r2SCAN+rVV10 gives HfO(NO₃)₂ [Pnma, No. 62] an average volume per atom of 12.5 Å3/atom. r2SCAN+rVV10 gives K₃BSe₃ [P2₁/m, No. 11] an average volume per atom of 29.0 Å3/atom.